Computed values

An O atom (bonded to 1 In, 1 Ga and 2 Zn; 3.32 Å from the defect) at an O vacancy (charge 0; the missing O was bonded to 1 In and 3 Zn; nearest metals Zn at 1.6 Å, In at 1.7 Å, Zn at 1.8 Å, Zn at 2.8 Å and Zn at 3.3 Å) in amorphous InGaZnO4 (a-InGaZnO4) was studied in HSE06 on r2SCAN geometries (remark: such values missed their lab check; a learned potential made the glass; includes a lasting rearrangement of the glass), where its oxygen-17 quadrupolar coupling C_Q equals -2.39 MHz.
The reaction O-H* + MoCp2H2 → O-MoH(C5H5)2* + H2 (MoCp2H2 = bis(cyclopentadienyl)dihydridomolybdenum) on methyl-functionalized amorphous SiO2 (model of SiOCH) with 2.8 Si-CH3/nm² and 1.4 OH/nm² (A = 1.45 nm² per cell) was studied in rev-vdW-DF2//r2SCAN+rVV10 (remark: not checked against measurements; one patch of a glass that a learned potential made; the slab may have a lower form), where its ΔE, separated reactants → adsorbed products equals -0.56 eV, its reaction energy from the separated reactants to the separated products equals -0.49 eV and its energy required to desorb the gaseous product equals 0.07 eV.
An F atom (bonded to C, and to Hf of the surface) of intact adsorbed hexafluoroacetylacetone (enol) on bare monoclinic-phase HfO2 (-111) substrate (θ = 0.76 nm⁻²) was studied in HSE06 ΔSCF on r2SCAN+rVV10 geometries (remark: not checked against measurements; at best metastable, as a reacted form is lower), where its core-level shift (CLS) of F 1s with respect to F bound to C and 1.32 Å from its heavy neighbour in the free hexafluoroacetylacetone molecule equals -1.50 eV.
cyclo[CCH(O)CH2CH2CHCH]* + O* → cyclo[CCH(O)CH2CHCHCH]* + OH* on Ru(10-11) was studied in r2SCAN+rVV10//rev-vdW-DF2 (remark: the same calculation in rev-vdW-DF2 missed its lab check), where its ETS − EIS, with the reactants adsorbed separately as the initial state equals 1.53 eV.